Simulation summary

| Compound | Space group | Theory | Remark | Excess enthalpy over a mechanical mixture of P4/mmm RhAu2Zn3 and P4/mmm RhAg2Zn3 [meV per atom] |
|---|---|---|---|---|
| RhAgAuZn3 | I4/mmm | AM05 | doubtful: it includes the strain energy of another functional's geometry | -13.64 |